First-principles data

When the adsorbed product of the step O-Mg(C5H5)* + O3 → O-Mg(C5H5O3)* (earlier: MgCp2 binds at O-H and loses Cp as CpH) on α-cristobalite SiO2(101) with 4.9 single silanols per nm² (coverage 0.61 per nm²) is calculated with r²SCAN on r²SCAN+rVV10 geometries (remark: the product may have lower forms), the change in vacuum level on adsorption (after minus before) is 0.35 eV.